First-principles data

formula & symmetry & case & theory & remark & result \\
\hline
aluminum nitride & P6$_3$mc & basal-plane full screw dislocation, Burgers vector 1/3⟨11-20⟩, line along ⟨11-20⟩, core structure: glide set, reconstructed with a double period, dipole array with cores 15 Å apart & dielectric-dependent r2SCAN hybrid on r2SCAN geometries & not checked against measurements & line energy (core and elastic parts) 2.124 eV/Å \\
titanium disilicide & Fddd & off-stoichiometric, +0.2 at.% Si, cell setting with c > b > a & PBEsol + dilute-defect thermodynamics & the same calculation in r2SCAN missed its lab check on diffusion in compounds; a lower path may exist & effective activation energy at 300 °C of diffusion by the divacancy, formation plus migration (along a) 5.25 eV \\
a-InGaZnO (In:Ga:Zn = 5:1:3) & - & O atom (of a hydroxyl; neighbours Zn at 1.96 Å (which has 4 O), In at 2.20 Å (6 O), In at 2.63 Å (6 O); H at 0.997 Å; 1.0 Å from the defect) at interstitial H (charge +1; as a hydroxyl; nearest metals Zn at 2.4 Å, In at 2.5 Å, In at 2.8 Å, In at 3.0 Å and In at 3.1 Å) & LAK with a full core hole on r2SCAN geometries & such values missed their lab check; a learned potential made the glass & shift of the onset of the O K-edge absorption (relative to the same atom without the defect) 1.99 eV; shift of the centroid of the O K-edge absorption (relative to the same atom without the defect) 0.91 eV \\
a-SiC:H with 42 at.% H (modeled as Si$_{40}$C$_{44}$H$_{60}$) & - & one Kr atom & r2SCAN+rVV10 & not checked against measurements; the glass is a bond-switching model & solution energy at the lowest site (from the free gas, negative if bound, median over 5 cells) 0.20 eV; solution energy at the lowest site with zero-point energy (from the free gas, negative if bound, median over 5 cells) 0.22 eV \\
silicon & - & Ni$_\text{Si}$, charge -1, spin 1/2, about Cs symmetry, nucleus: Si with 4 Si at 2.35 to 2.36 Å, 3.85 Å from the atom with the most spin, mean of 2 alike & DD-PBE0 on HSE06 geometries & not the lowest state that a search found; the ground state is unsure & net spin on the atom (in its Voronoi cell) 0.038 electrons \\
organosilicate glass (SiCOH) with two methyl groups to three Si (modelled as Si27C18O45H54) & - & reaction Si-CH3 + H2O → Si-OH + CH4 of one molecule with one Si-CH3 bond, at one 1.83 Å bond picked for a low transition state, with the attacked Si bonded to 3 O and 1 C, and the leaving C to 3 H and 1 Si at angles of 110°, 111° and 113° to the bond & rev-vdW-DF2 on r2SCAN+rVV10 geometries & not checked against measurements; the glass is a bond-switching model & energy of the molecule beside the bond before it reacts (relative to the free gas and the empty glass) -0.35 eV \\
otherwise H-saturated 4H-SiC(0001) & - & reaction SiCl3CH3(g) → SiCl2CH3* + Cl* (dissociative adsorption) at two neighbouring top atoms (bare Si and bare Si), 0.98 nm² surface cell & transition-state theory on r2SCAN+rVV10 & this method missed its lab check on barriers; a spin crossing wasn't calculated; its electronic state is in doubt & log10 of the rate of crossing the barrier in s⁻¹ (from the gas at 1 Torr, per free site, 1100 °C) 1.2; log10 of the rate of crossing the barrier in s⁻¹ (from the gas at 1 Torr, per free site, 1350 °C) 1.3; log10 of the rate of crossing the barrier in s⁻¹ (from the gas at 1 Torr, per free site, 1600 °C) 1.3 \\
clean Ge(001)-(2×1) apart from the reaction site & - & reaction In(CH3)2* → InCH3* + CH3* (decomposition of an adsorbed fragment; the group's CH3 moves to a surface Ge atom that is bonded to its site, and its In atom bonds to a surface Ge atom that is two bonds from its site) at neighbouring atoms of two dimers in one row (Ge-In(CH3)2 and Ge-CH3), 2.56 nm² surface cell & r2SCAN+rVV10 & this method missed its lab check on barriers; a lower path may exist; the surface rearranged as it relaxed & activation barrier 0.70 eV; reverse barrier 1.64 eV \\
AlEt3 adsorbed on hydroxylated wurtzite ZnO(10-10), with 3.0 terminal OH, 3.0 bridging OH and 3.0 H2O per nm² & - & coverage 0.75 per nm², intact & r2SCAN+rVV10 & a bond of the surface opens & net Bader charge on the adsorbate 0.01 e; vacuum level shift on adsorption 0.82 eV \\
the gas-phase dissociative electron attachment e⁻ + SiCl3I → SiCl2I⁻ + Cl & - & - & ωB97M-V//ωB97X-D3(BJ) & not checked against measurements & thermochemical threshold energy at 0 K 1.44 eV \\
decomposition SiClF* → SiCl* + F* over Si-terminated IrSi(011), indexed with b < a < c & - & - & optB88-vdW//rev-vdW-DF2 & not checked against measurements & reaction energy (each species adsorbed separately) 0.10 eV \\
amorphous SiO2 with 4.1 OH per nm² & - & reaction O-H* + Ru(acac)3 → O-Ru(acac)2* + Hacac (Ru(acac)3 = tris(acetylacetonato)ruthenium) at a full inhibitor layer of bis(dimethylamino)dimethylsilane (bound by SiMe2(NMe2)2 + H* → SiC4H12N* + C2H7N; 2.1 per nm²), 1.45 nm² cell, gas at 10 Pa & transition-state theory on HSE06-D3(BJ)//r2SCAN+rVV10 & not checked against measurements; crowded by its periodic images; one patch of a glass that a learned potential made; the slab has a lower form; with estimated vibrations & log10 of the net rate per site in s⁻¹, ignoring competing reactions (150 °C) -34.6; log10 of the net rate per site in s⁻¹, ignoring competing reactions (250 °C) -28.9; log10 of the net rate per site in s⁻¹, ignoring competing reactions (350 °C) -25.0 \\
CH2CC adsorbed on Ru(0001) precovered with 3.9 CN per nm² & - & 1.02 nm² cell & optB88-vdW//rev-vdW-DF2 & the same calculation in rev-vdW-DF2 missed its lab check on clean surfaces; the layer rearranges into a higher form than its reference, and a lower one may exist & formation energy (against CH4(g) and H2(g)) 3.46 eV; change in adsorption energy from the clean surface (positive if weaker) 0.36 eV \\
gas-phase dissociative electron attachment e⁻ + SnMe3(Me-amd) → SnMe3⁻ + Me-amd & - & Me-amd: N,N'-dimethylacetamidinato & B2GP-PLYP-D3(BJ)//ωB97X-D3(BJ) & not checked against measurements & thermochemical threshold energy at 0 K 1.72 eV \\
F-43m SiGe containing 8.7×10²⁰ cm⁻³ of C_Ge defects (3.7% of Ge sites) & - & periodically doped ordered alloy, neutral impurities, r2SCAN cell parameters from before doping, excluding SOC & HSE06 on r2SCAN geometries & not checked against measurements & energy of the conduction valley at L relative to the band edge (undoped host) 0.430 eV; change on doping in the energy of the conduction valley at L relative to the band edge -0.099 eV \\
fivefold-coordinated site on GaF$_3$(01-12) & - & reaction Ga* + 3 F* + Ga(NMe2)3(g) → Ga vacancy + GaF2(NMe2)(g) + GaF(NMe2)2(g) at a top Ga atom (originally bonded to 5 F), 2.01 nm² surface cell & HSE06-D3(BJ)//r2SCAN+rVV10 & r2SCAN+rVV10 missed its lab check on which materials etch & overall reaction energy per atom removed 3.74 eV \\
gaseous Hf(MeCp)(NMe2)3 & - & name: tris(dimethylamido)(methylcyclopentadienyl)hafnium & binary-encounter-Bethe (BEB) theory on Hartree-Fock orbitals with an ωB97M-V threshold & not checked against measurements; Hartree-Fock's electronic state may differ from DFT's & peak total electron-impact ionization cross section 40.8 Å²; electron energy at the peak of the ionization cross section 75 eV \\
interstitial Cu atom in normal-density a-SiO$_2$ generated by bond switching & - & E$_F$ − E$_{VBM}$ = E$_g$/2 & r2SCAN+rVV10 on r2SCAN geometries & not checked against measurements; the glass is a bond-switching model & most stable charge state 1 e \\
[010]-tilt symmetric (101) grain boundary in WSi$_2$ (C11b structure) & - & - & LAK + Landauer transport & the same calculation in r2SCAN missed its lab check on pure metals' clean boundaries; sensitive to the cell, as the crystal has few channels & specific resistance 3.56 fΩ m²; mean electron reflection probability 33.3 %; Landauer conductance per area 0.09360 ×10¹⁵ S/m² \\
clean (001) facet of m-HfO$_2$ & - & etch step HCl(g) → Cl (on 2 Hf) + H (on 1 O) (HCl splitting its H-Cl bond, starting over Hf and O), 1.06 nm² surface cell & r2SCAN+rVV10 & the surface is metastable, as it has a lower form & zero-point correction to the reaction energy (from the separated reactants to the product) 0.14 eV \\
Al$_2$Sc & Fd-3m & Al excess of 0.2 at.% & PBEsol + transition-state theory with r2SCAN vibrations & the same calculation in r2SCAN missed its lab check on diffusion in compounds; a lower path may exist & Arrhenius activation energy at 300 °C of the net-transport (not tracer) diffusivity of Al 2.45 eV; log10 of the net-transport (not tracer) diffusivity of Al in cm²/s at 100 °C -33.0; log10 of the net-transport (not tracer) diffusivity of Al in cm²/s at 300 °C -21.5; log10 of the net-transport (not tracer) diffusivity of Al in cm²/s at 400 °C -18.3 \\
asymmetric 44.4° grain boundary (1 -11 5)/(-1 -1 1) (Σ21) in fluorite CoSi2 & - & - & DFT (PBEsol) & not checked against measurements & grain boundary energy 1.18 J/m² \\
reactant complex of the gas-phase protolysis SiH3N(CH3)2 + HCOOH → SiH2(N(CH3)2)(OCHO) + H2 & - & singlet spin state & PBE0-D3(BJ)//ωB97X-D3(BJ) & not checked against measurements & enthalpy at 298 K relative to the separated reactants -39.3 kJ/mol \\
reaction 19 Mo(s) + MoH2Cp2(g) → 10 Mo2C(s) + 6 H2(g) & - & - & rev-vdW-DF2 & this method missed its lab check, putting depositions too far uphill & electronic reaction energy -7.08 eV; reaction free energy with each gas at 1 bar (200 °C) -11.15 eV; reaction free energy with each gas at 1 bar (300 °C) -11.71 eV; reaction free energy with each gas at 1 bar (400 °C) -12.30 eV \\
rutile tin dioxide & P4$_2$/mnm & Al$_\text{Sn}$, charge +1, spin 1, about C1 symmetry, nucleus: O with 1 Al at 2.09 Å and 2 Sn at 2.21 to 2.23 Å, with the most spin, mean of 2 alike & r2SCAN on HSE06 geometries & - & quadrupole coupling eQVzz/h of ¹⁷O -10.5 MHz; net spin on the atom (in its Voronoi cell) 0.775 electrons \\
monoclinic zirconium dioxide & P2$_1$/c & As$_\text{O}$, charge +2, spin 1/2, on the O site with 3 Zr at a mean 2.09 Å, about C1 symmetry, nucleus: O with 4 Zr at 2.14 to 2.31 Å, 2.81 Å from the atom with the most spin & PBEsol on HSE06 geometries & this charge is never the stable one & isotropic ¹⁷O hyperfine coupling a -14.4 MHz; axial ¹⁷O hyperfine coupling b (A∥ = a + 2b) -6.15 MHz; quadrupole coupling eQVzz/h of ¹⁷O 0.69 MHz; net spin on the atom (in its Voronoi cell) 0.047 electrons \\
amorphous Ga-Zn-O with Ga:Zn = 1:1 & - & Ga atom (neighbours O at 1.82, 1.85, 1.86 and 1.93 Å; nearest metal Ga at 2.83 Å; 4.56 Å from the defect) at an O vacancy (charge +1; the missing O was bonded to 2 Ga and 1 Zn; nearest metals Ga at 1.8 Å, Zn at 2.1 Å, Ga at 2.6 Å, Zn at 3.2 Å and Ga at 3.5 Å) & HSE06 on r2SCAN geometries & a learned potential made the glass; this form is never the stable one in HSE06 & net s spin on the atom (in its PAW sphere) 0.004 electrons; net p spin on the atom (in its PAW sphere) 0.005 electrons; net d spin on the atom (in its PAW sphere) 0.001 electrons \\
NiAl & Pm-3m & in shear on (112) along [-1-11], other stresses relaxed & r2SCAN meta-GGA & - & shear modulus (at small strain) 55 GPa \\
amorphous Si$_3$N$_4$ functionalized with NH$_2$ (4.3/nm²) and NH (4.3/nm²) & - & etch step (*N)Si(OH)3 + H2O(g) → *NH + Si(OH)4(g) (H2O breaking the last Si-N back bond; once the site has reacted with 2 H2O), initial d(Si-O) = 1.62, 1.64, 1.64 Å and d(Si-N) = 1.75 Å at the reacting Si, 1.75 Å bond broken, cell area 1.16 nm² & HSE06-D3(BJ)//r2SCAN+rVV10 with a ωB97M-V cluster correction & not checked against measurements; its edge-sharing tetrahedra may be unusually reactive; one patch of a glass that a learned potential made; one site of one small amorphous model; the surface is metastable, as it has a lower form & reaction energy (from the separated reactants to the separated products) 0.11 eV; reaction energy (from the separated reactants to the adsorbed products, before desorption) -1.07 eV; desorption energy of the gaseous product 1.19 eV \\
aqueous cleavage of the Ge-Ge bond of Ge(GeH3)(OH)2-GeH3 (a cluster model of germanium) by HF with acetic acid & - & 3 more waters included explicitly, 1 mol dm⁻³ etchant with its components already associated, proceeds associatively & r2SCAN-D4/SMD//B3LYP-D4 & this method missed its lab check; ωB97M-V's barriers for Ge and SiGe are far above those from measured etch rates & Gibbs energy barrier at 25 °C (largest rise from the reactants or any minimum reached first) 123.2 kJ/mol; log10 of the Eyring rate per bond in s⁻¹ (25 °C, 1 mol/L of preassociated etchant) -8.8 \\
copper & Fm-3m & N_i at the pure edge dislocation, b = (1/2)⟨110⟩,, slip vector 1/2⟨110⟩ on (111), line sense along ⟨112⟩, one defect per 8.7 Å of dislocation length & DFT (PBEsol) & the same calculation in r2SCAN missed its lab check & binding energy to the dislocation (positive if they attract) 0.44 eV \\
the aqueous cleavage of the Si-N bond of Si(NH2)2(OH)-NHSiH3 (a cluster model of silicon nitride) by H2O2 (keeping its O-O bond) & - & 3 further explicit waters, etchant at 1 mol/L, an alternative to the lowest path found, associative path & ωB97M-V/C-PCM//B3LYP-D4 & this method missed its lab check; ωB97M-V's Si-N barriers are far below those from measured etch rates & Gibbs energy barrier at 25 °C (largest rise from the reactants or any minimum reached first) 80.6 kJ/mol \\